Computed values

rev-vdW-DF2 predicts that O12S3Sn2 (No. 148) (-2% (0001) biaxial strain) has an a of 8.343 Å, a length of lattice vector c of 24.36 Å, a volumetric mass density of 3.566 g/cm³, an avg. NN distance r_NN of 1.572 Å, a shortest S–neighbor distance in the first coordination shell of 1.455 Å and a maximum first-shell bond length around sulfur of 1.529 Å.
PBE gives ordered Hf0.25Zr0.75O2 (No. 115) (+0.8% (001) biaxial strain) an a of 3.638 Å, a length of lattice vector c of 10.48 Å, a volumetric mass density of 6.944 g/cm³, an avg. NN distance r_NN of 2.082 Å, a shortest Zr–neighbor distance in the first coordination shell of 2.081 Å and a maximum first-shell bond length around zirconium of 2.083 Å.
PBEsol gives BiO3Ru (No. 161) (-4.5% uniaxial deformation along [0001]) an a of 5.803 Å, a length of lattice vector c of 11.86 Å, a volumetric mass density of 10.32 g/cm³, an avg. NN distance r_NN of 2.096 Å, a shortest O–neighbor distance in the first coordination shell of 2.031 Å and a maximum first-shell bond length around oxygen of 2.053 Å.
PBE predicts that ordered Ge0.625Si0.375 (No. 156) has an a of 3.986 Å, a length of lattice vector c of 13.08 Å, a volumetric mass density of 4.127 g/cm³ and an avg. NN distance r_NN of 2.427 Å.
r2SCAN+D3(BJ) gives ordered MoS0.25Se1.75 (No. 156) (-2% (0001) biaxial strain) an a of 3.219 Å, a length of lattice vector c of 26.07 Å, a volumetric mass density of 6.877 g/cm³, an avg. NN distance r_NN of 2.493 Å, a shortest Se–neighbor distance in the first coordination shell of 2.510 Å and a maximum first-shell bond length around selenium of 2.517 Å.
LDA predicts that HfO6Sr2Ti (No. 87) has an a of 5.547 Å, a length of lattice vector c of 7.986 Å, a volumetric mass density of 6.725 g/cm³ and an avg. NN distance r_NN of 2.078 Å.
PBE+U gives Co7Gd4Ge6 (No. 229) an a of 8.202 Å.
PBEsol predicts that MgZn2O3 (Imm2) (+1.6% biaxial strain in the (001) plane) has an a of 3.288 Å, a lattice parameter b of 9.824 Å, a length of lattice vector c of 4.406 Å, a volumetric mass density of 4.739 g/cm³, an avg. NN distance r_NN of 1.971 Å and a shortest Mg–neighbor distance in the first coordination shell of 1.966 Å.